Simulation summary

Within G₀W₀@r²SCAN, with the vacuum from r²SCAN, hexagonal HfCa$_{2}$O$_{4}$(10$\bar{1}$0) surface (P$\bar{6}$2m, No. 189) is found to have a one-shot GW electron affinity at the most stable facet of 1.96 eV and an ionisation energy of the most stable surface (G₀W₀) of 7.45 eV.